First-principles data

Calculations on ordered Ga0.5Al1.5NP (No. 35) with LDA yield an average DOS within approximately ±0.2 eV of the Fermi level of 0.125 states/eV per atom.